The H-Zr pair (Hᵢ–Zr_Hf) in ferroelectric orthorhombic hafnia (C1 geometry, q = -1) was studied in HSE06 at r2SCAN's lattice, where its d_min(H–Hf) at the defect equals 1.954 Å.